According to r2SCAN+rVV10, C₄H₂BrIN₂ (space group Pnma) has a c-axis hole mass mh,c of 0.57 m_e, a m*h,b of 2.3 m_e and an a-axis hole mass mh,a of 4.4 m_e.

At the r2SCAN meta-GGA level, LaMg₂NiAl (space group P4/mmm) shows a second-order elastic constant C11 of 153 GPa, a second-order elastic constant C12 of 9.9 GPa, a second-order elastic constant C13 of 16.1 GPa, a second-order elastic constant C33 of 172 GPa, a second-order elastic constant C44 of 34.2 GPa and a second-order elastic constant C66 of 27.4 GPa.